formula; case; theory; remark; binding energy (positive if bound) relative to a free H atom and a free OH radical (charge +2 before and after) [eV]; binding energy (positive if bound) relative to a free H atom and a free OH radical (charge 0 before and after) [eV]; binding energy (positive if bound) relative to a free H atom and a free OH radical (Fermi level at the VBM of Si) [eV]; binding energy (positive if bound) relative to a free H atom and a free OH radical (Fermi level at mid-gap of Si) [eV]; binding energy (positive if bound) relative to a free H atom and a free OH radical (Fermi level at the CBM of Si) [eV]
regular Si-Si bond with added H and OH near the interface of SiO2 on Si(001) (model 3); 1.6 angstroms inside the silicon from interface 1; hybrid DFT (HSE06); "one site in one model; a lower structure may be missing; its depth differs with its charge; not checked against measurements"; 6.49; 5.32; 5.38; 5.32; 5.32